{"formula": "As3 Co4 La2 Sb1", "sg": "Amm2, no. 38", "xc": "PBEsol+SOC", "remark": "doubtful: it includes the strain energy of another functional's geometry", "energy of mixing from LaCo2As2 and LaCo2Sb2 in the I4/mmm structure [meV/atom]": 9.255}